Calculated properties

## MgCuGa in Cmcm
DFT-r2SCAN results
magnetic moment per atom: 0.00 Bohr magnetons per atom

## BaCa2N2 in P-3m1
DFT-r2SCAN results
ρ: 4.08 g/cm³
signed distance to the hull of all other phases (positive above): 73 meV atom⁻¹
cohesive energy per atom: 3.92 eV/atom

## LiVF3 in Fddd
r2SCAN+rVV10 results
calculated electronic band gap: 2.94 eV

## LiMnFeF6 in R3
r2SCAN+U results
calculated minimum direct band gap: 2.16 eV

## Cs3RbTe6 in Pm
DFT-r2SCAN results
V/N: 45.0 Å3/atom

## HfNi2ZnSb2 in R3m
DFT-PBE results
E_f: -0.43 eV/atom

## Bi2Ir3AsS3 in C2
r2SCAN+D4 results
V/N: 19.2 Å3/atom

## Li4CrV3O8 in C2/m
r2SCAN+U results
V/N: 8.9 Å3/atom

## PbCu(OH)4·H2O in P1
DFT-r2SCAN results
ρ: 3.89 g/cm³
signed distance to the hull of all other phases (positive above): 43 meV atom⁻¹
cohesive energy per atom: 3.68 eV/atom

## K4VSb3O12 in R-3m
DFT-HSE06 results
calculated electronic band gap: 3.13 eV

## ZrTc2Te in Fm-3m
r2SCAN+rVV10 results
ρ: 10.28 g/cm³
signed distance to the hull of all other phases (positive above): 323 meV atom⁻¹
cohesive energy per atom: 5.68 eV/atom
total density of states (TDOS) at E_F: 0.07 per eV per atom

## TiRu7B in Pmma, no spin
DFT-r2SCAN results
ρ: 10.86 g/cm³
cohesive energy per atom: 6.20 eV/atom
total density of states (TDOS) at E_F: 0.805 per eV per atom

## TmPt3B in P4mm
DFT-PBE results
remark: 4f moments left out
magnetic moment per atom: 0.00 Bohr magnetons per atom

## Mn4Co2GaAl in P1
DFT-r2SCAN results
magnetic moment per atom: 2.12 Bohr magnetons per atom

## Ta2Ru in I4/mmm
DFT-r2SCAN results
E_f: -0.34 eV/atom

## LaMn3V4O12 in C2/m
PBE+U results
E_f: -2.51 eV/atom